## AgMg₂F₅ in Cmcm
r²SCAN results
V/N: 12.4 Å³ per atom

## CaAl₂Si₆O₁₆ in P1
r²SCAN results
V/N: 13.3 Å³ per atom